crystal & space group & case & theory & remark & result \\
\hline
tetragonal Ge2Rh2U & P4/nmm & - & MS-B86bl & not the ground state & net magnetic moment μ 0.42 Bohr magnetons per atom \\
NaAg2TlSe2 & P-3m1 & - & TPSSh & - & calculated electronic band gap 0.50 eV \\
urea phase IV (CH4N2O) & - & P = 0.5 GPa & rVV10 & - & longest O–neighbour distance in the first coordination sphere 1.272 Å; (V − V0)/V0 -4.737 % \\
tetragonal FePd5Sb & P4/mmm & ε_[110] = -1.5%, uniaxial & PBEsol & - & avg. transverse strain εT 0.484 % \\
InGa4AlP6 & Pmm2 & - & GFN1-xTB (tight binding) & without LO-TO splitting & highest phonon wavenumber at q = 0 (without LO–TO splitting) 396 cm⁻¹ \\
Ni4Sn3Sb & Pmm2 & - & PBEsol & - & mean atomic volume 16.7 Å3/atom \\
tetragonal In2PdRh & P4/mmm & initial symmetry P4/mmm, configuration 2 & HSE06 & - & formation energy -0.68 eV atom⁻¹ \\
NiB2O4 & C2/c & spins 90° spiral & WC & - & net magnetic moment μ 0.00 Bohr magnetons per atom \\
Ca2MnI6 & P-31m & at 1 GPa & rev-vdW-DF2 & - & unit-cell parameter a 7.416 Å; cell length c 6.743 Å; crystal density 4.636 g/cm^3; average distance from each atom to its closest neighbor 2.950 Å; minimum first-shell distance around I 2.913 Å; longest I–neighbour distance in the first coordination sphere 3.082 Å \\
Hg4SnSe2Te3 & R-3m & - & PBEsol & doubtful & DOS near EF (about ±0.2 eV) 0.359 states/eV per atom \\
gamma-titanium monoaluminide & P4/mmm & - & BLYP & - & mean atomic volume 16.9 Å3/atom \\
Na2Cu2CaBi2 & R-3m & - & HSE06 & - & calculated electronic band gap 0.00 eV \\
cubic F3InNb & Pm-3m & - & MACE-MPA-0 (machine-learned potential) & - & mean atomic volume 16.1 Å3/atom \\
dry ice (carbon dioxide) & - & - & r2SCAN & - & calculated electronic band gap 7.59 eV \\
trigonal Ag4In3Sn3 & P3m1 & - & PET-OMat-S (machine-learned potential) & - & elastic stiffness constant C44 15.19 GPa; Poisson's ratio νH in the Hill approximation 0.426 \\
orthorhombic CaO4SrTi & Cmcm & - & PBEsol & - & θD from the mean sound velocity 542.2 K \\